First-principles data

Ca2YTe3 (Immm)
functional: r2SCAN+rVV10
mean atoms-in-molecules (AIM) charge on Ca: 1.42 e
mean atoms-in-molecules (AIM) charge on Y: 1.73 e
mean atoms-in-molecules (AIM) charge on Te: -1.53 e

Sr2Sc3Bi4 (P2_1/c)
functional: r2SCAN+rVV10
ΔHf: -0.94 eV atom⁻¹